* F segregated at the Σ9 (114)[1-10] symmetric tilt grain boundary in fcc Ir, 1.25 nm² per solute atom: r2SCAN meta-GGA (remark: only its sign was checked against measurements; the parted cell's thin grains changed as it relaxed) Rice-Wang change in the work of separation per solute atom (negative if embrittling) (solute left where the cleavage finds it) -1.21 eV, change in the work of separation per area (solute left where the cleavage finds it) -0.15 J/m²